Computed values

| formula | system | theory | remark | energy of molecular adsorption, with negative values meaning bound [eV] |
|---|---|---|---|---|
| bare amorphous Al2O3 | HfCl4 adsorbed on a full inhibitor layer of aniline (bound by aniline → C6H6N* + H*; 2.7 per nm²), 1.11 nm² cell | HSE06-D3(BJ)//r²SCAN+rVV10 | not checked against measurements; one patch of a glass that a learned potential made | -1.48 |
| Ru(0001), with a quarter layer of O in hcp hollows (2×2) | HfCl4 adsorbed on a full inhibitor layer of butanethiol (bound by BuSH → C4H9S* + ½ H2; 5.7 per nm²), 1.76 nm² cell | optB88-vdW//r²SCAN+rVV10 | not checked against measurements | -0.45 |
| F/NH-terminated amorphous Si₃N₄ (4.3 F nm⁻², 4.3 NH nm⁻²) | bis(cyclopentadienyl)ruthenium adsorbed, 1.16 nm² cell | rev-vdW-DF2//r²SCAN+rVV10 | not checked against measurements; one patch of a glass that a learned potential made; the slab has a lower form | -0.59 |
| amorphous HfO₂ with 6.7 OH/nm² | methoxo(methyl)bis(methylcyclopentadienyl)hafnium adsorbed on a full inhibitor layer of ethanol (bound by EtOH + OH* → C2H5O* + H2O; 5.9 per nm²), 1.19 nm² cell | ωB97M-V//r²SCAN+rVV10 | not checked against measurements; one patch of a glass that a learned potential made | -1.02 |
| amorphous SiO₂ with 4.1 OH/nm² | dicarbonyl(cyclopentadienyl)(ethyl)ruthenium adsorbed on a full inhibitor layer of bis(dimethylamino)dimethylsilane (bound by SiMe2(NMe2)2 + H* → SiC4H12N* + C2H7N; 2.1 per nm²), less one molecule per cell,, 1.45 nm² cell | HSE06-D3(BJ)//r²SCAN+rVV10 | not checked against measurements; one patch of a glass that a learned potential made; the reference layer relaxed to a lower form; the slab has a lower form | -0.83 |
| Co(0001) (clean surface) | bis(ethylcyclopentadienyl)ruthenium adsorbed on a full inhibitor layer of butylphosphonic acid (bound by BuPO3H2 → PC4H10O3* + ½ H2; 5.4 per nm²), 1.47 nm² cell | optB88-vdW//r²SCAN+rVV10 | not checked against measurements | -0.67 |
| bare TaN(100), cubic phase, distorted | MoOF4 adsorbed, 1.54 nm² cell | rev-vdW-DF2//r²SCAN+rVV10 | not checked against measurements; a structure isn't fully relaxed; its electronic state is in doubt; the ideal slab's distortion is peculiar to this cell | -5.60 |
| Rh(111) (clean surface) | HfCl4 adsorbed on a full inhibitor layer of (dimethylamino)trimethylsilane (bound by SiMe3(NMe2) → SiC5H14N* + ½ H2; 2.0 per nm²), 0.99 nm² cell | r²SCAN+rVV10 | not checked against measurements; it binds more strongly between the inhibitors; r2SCAN+rVV10's magnetism here may be an artefact | -0.72 |
| hydroxylated monoclinic ZrO2(-111), with 4.5 bridging OH per nm², carrying the product of O-H* + MoO2(acac)2 → O-MoO2(acac)* + Hacac | H2 adsorbed, 1.33 nm² cell | rev-vdW-DF2//r²SCAN+rVV10 | not checked against measurements | -0.14 |
| Si(100)(2×1) saturated with one OH/H pair per dimer (all OH on one side of the row) | tricarbonyl(2,3-dimethylbutadiene)ruthenium adsorbed, 1.18 nm² cell | r²SCAN+rVV10 | not checked against measurements | -0.70 |
| W(110) (clean surface) | bis(cyclopentadienyl)dihydridomolybdenum adsorbed on a full inhibitor layer of aniline (bound by aniline → C6H6N* + ½ H2; 2.7 per nm²), less one molecule per cell,, 1.48 nm² cell | rev-vdW-DF2//r²SCAN+rVV10 | not checked against measurements | -1.49 |
| clean CoSi₂(111) terminated by a Si-Co-Si trilayer | tricarbonyl(trimethylenemethane)ruthenium adsorbed, 1.10 nm² cell | rev-vdW-DF2//r²SCAN+rVV10 | not checked against measurements; a lower, reacted state exists; includes a rearrangement of the surface; the adsorbed molecule has a nearly broken bond | -2.51 |
| bare Cu(111) | H2 adsorbed on a full inhibitor layer of thiophene (bound by thiophene → C4H3S* + ½ H2; 4.7 per nm²), 1.48 nm² cell | r²SCAN+rVV10 | this method missed its lab check on layers' densities and losses | -0.04 |
| Mo(110) (clean surface) | MoCl5 adsorbed on a full inhibitor layer of FC6H4NH2 (bound by FC6H4NH2 → C6H5NF* + ½ H2; 2.6 per nm²), less one molecule per cell,, 1.54 nm² cell | rev-vdW-DF2//r²SCAN+rVV10 | not checked against measurements; its electronic state is in doubt | -4.75 |
| disordered RuO2 layer on Ru(0001), with 3.8 OH per nm² (a model of ruthenium's native oxide) | trichloro(cyclopentadienyl)hafnium adsorbed, 1.57 nm² cell | RPBE//r²SCAN+rVV10 | not checked against measurements; a structure isn't fully relaxed; includes a change of the surface's moments; its electronic state is in doubt; one patch of a glass that a learned potential made | 0.32 |
| clean (100)-oriented TiN surface | bis(ethylcyclopentadienyl)ruthenium adsorbed on a full inhibitor layer of 1,3-diisopropylimidazol-2-ylidene (bound by IiPr → C9H15N2* + ½ H2; 1.7 per nm²), 1.78 nm² cell | r²SCAN+rVV10 | not checked against measurements | -0.93 |